Simulation summary

| Formula | Space group | System | lab value | Theory | Remark | Result |
|---|---|---|---|---|---|---|
| HfZr<sub>2</sub>SiO<sub>8</sub> | #121 | - | - | PET-OMat-S (machine-learned potential) | - | average volume per atom 11 Å^3/atom |
| WTi2VSe8 | Cmm2 | - | - | r2SCAN | - | total magnetic moment per atom 0.2 μ_B/atom |
| W<sub>2</sub>S<sub>3</sub>Se | #11 | - | - | GFN1-xTB (tight binding) | - | energy relative to the ordered Pmm2 structure 5.083 meV atom⁻¹ |
| CoAuNi<sub>2</sub>Si<sub>4</sub> | #6 | biaxially strained by -2% in the (001) plane | - | PBEsol | - | maximum first-shell Au–neighbour separation r<sub>max</sub> 2.792 Å; strain perpendicular to the (001) plane 2.240 % |
| In<sub>2</sub>GaSbAs<sub>2</sub> | #44 | - | - | WC | doubtful | θ<sub>D</sub> from elastic constants 239.3 K |
| bcc Na | - | - | bulk modulus = 6.4 GPa (bcc) | PBEsol | - | B<sub>0</sub> 8 GPa |
| RuCo<sub>2</sub>Pd | #123 | - | - | PBEsol | doubtful | D(E) averaged from about 0.4 eV below to about 0.4 eV above E<sub>F</sub> 1.559 states/eV per atom; maximum atom-resolved spin moment 1.341 Bohr magnetons |
| ScAl<sub>3</sub>O<sub>6</sub> | #146 | biaxially strained by -1% in the (0001) plane | - | LDA | - | average volume per atom 9 Å^3/atom |
| Ga<sub>3</sub>AlP<sub>4</sub> | #115 | cell parameters taken from Ga<sub>3</sub>AlAs<sub>4</sub> | - | PBE | - | B<sub>0</sub> 41 GPa |
| BaScSiH | #187 | - | - | PBEsol | - | D<sub>calc</sub> 4.020 g/cm^3; mean NN distance 2.501 Å; a 4.683 Å; lattice constant c 4.598 Å; mean first-shell distance at the Sc site 2.299 Å |
| NaCl-type LaAs | - | - | formation enthalpy = -73 kcal/mol (NaCl structure) | PBE | - | ΔH<sub>f</sub> -1.6 eV atom⁻¹ |
| AlMoCo6 | P-6m2 | - | - | r2SCAN | doubtful | D(E) averaged from about 0.2 eV below to about 0.2 eV above E<sub>F</sub> 0.755 states/eV per atom; spin polarization near the Fermi level -38.88 %; maximum atom-resolved spin moment 1.330 Bohr magnetons |
| Y2InGaS6 | P-6m2 | at 4.5 GPa | - | PET-MAD-S 1.6 (machine-learned potential) | - | average volume per atom 22 Å^3/atom |
| ordered In₀.₅Ga₀.₅AlO₃ | Pm | - | - | HSE06@PBE | - | computed minimum direct band gap 4.223 eV |
| AgInFe<sub>2</sub>Te<sub>4</sub> | #121 | biaxially strained by -1.5% in the (001) plane | - | MACE-MPA-0 (machine-learned potential) | - | average volume per atom 31 Å^3/atom |
| CuTaO<sub>3</sub> | #167 | - | - | PW91 | - | m<sub>h</sub>* (harmonic average over directions) 2.853 m_0 |
| NbW<sub>3</sub>Se<sub>8</sub> | #25 | biaxially strained by -2% in the (010) plane | - | GFN1-xTB (tight binding) | - | average volume per atom 18 Å^3/atom |
| Pb2Zn2S3Se | P3m1 | - | - | WC | - | m<sub>h</sub>* (harmonic average over directions) 0.512 m_0 |
| GeSiN<sub>2</sub>O | #8 | +0.5% uniaxial strain parallel to [100] | - | PBEsol | - | average volume per atom 13 Å^3/atom |
| GeSi<sub>5</sub>C<sub>6</sub> | #8 | cell parameters taken from PbSi<sub>5</sub>C<sub>6</sub> | - | PBE | - | electron effective mass m* 0.31 m_0 |
| Co<sub>3</sub>Fe<sub>2</sub>Ni | #25 | - | - | MEAM (force field) | - | average volume per atom 11 Å^3/atom |
| wurtzite AlP | P63mc | - | AlP (F-43m): smallest direct gap = 3.6 eV (298 K) | GLLB-SC | - | computed minimum direct band gap 3.879 eV |
| GeSi<sub>5</sub>C<sub>5</sub>Sn | #156 | biaxially strained by +0.5% in the (0001) plane | - | revTPSS | - | D(E) averaged from about 0.4 eV below to about 0.4 eV above E<sub>F</sub> 0.115 states/eV per atom |
| ScAuCdAl | #216 | - | - | PBEsol | - | average volume per atom 18 Å^3/atom |